CdZn3TeS3 (Amm2)
functional: DFT (PBEsol)
bulk elastic modulus: 62 GPa

AlGa₃PAs₃ (P3m1), (0001) plane strained biaxially by +2%
functional: DFT (r2SCAN)
remark: without LO-TO splitting
top zone-centre optical mode: 375 1/cm